monoclinic VPtSe2Te2 (space group #8), two-dimensional crystal, 2 ML
functional: PBE+D3(BJ)
average nearest-neighbor distance: 2.518 angstrom
out-of-plane distance between the outermost atoms: 9.289 angstrom
mean interlayer distance: 5.893 angstrom

monoclinic BiSbSeTe2 (space group #10), two-dimensional crystal, 2 ML
functional: r2SCAN+D3(BJ)
average nearest-neighbor distance: 2.997 angstrom
out-of-plane distance between the outermost atoms: 17.41 angstrom
mean interlayer distance: 10.24 angstrom

rhombohedral GaScN2 (11-20) (space group #160), 6.6-Å-thick slab
functional: PBEsol
average nearest-neighbor distance: 1.932 angstrom
z_max − z_min of the slab's atomic positions: 5.150 angstrom
shortest interatomic contact: 1.859 angstrom

SiTiN2 (space group R-3m), (11-20) surface, 8.3 Å film
functional: PBE
average nearest-neighbor distance: 1.939 angstrom
z_max − z_min of the slab's atomic positions: 7.064 angstrom
shortest interatomic contact: 1.835 angstrom